Calculated properties

At the LAK on r2SCAN geometries level, an H atom (of a hydroxyl; nearest O at 0.976 and 2.14 Å; its O has Zn at 1.92 Å (which has 4 O), Zn at 2.11 Å (4 O), Zn at 2.21 Å (4 O)) at interstitial H (charge +1; as a hydroxyl; nearest metals Zn at 2.4 Å, Zn at 2.4 Å, Zn at 2.4 Å, Zn at 2.7 Å and Ga at 2.7 Å) in non-crystalline Ga-Zn oxide of metal composition Ga:Zn = 1:1 (remark: such values missed their lab check, which had only other elements; a learned potential made the glass) shows a quadrupole coupling C_Q of ²H of 0.266 MHz and a field-gradient asymmetry η of 0.06.